transition-state theory on r2SCAN+rVV10 predicts that the reaction PhSH → SPh* + H* (by S-H scission, with the H going to the surface's N; PhSH = benzenethiol) on bare TiN(100) slab (1.16 nm² cell, gas at 10 Pa) (remark: this method missed its lab check on sticking probabilities) has a base-10 logarithm of the Arrhenius A factor for reaction from the adsorbed precursor state in s⁻¹ at 250 °C of 12.4 and a log10 of the rate constant from the adsorbed state in s⁻¹ at 250 °C of 11.7.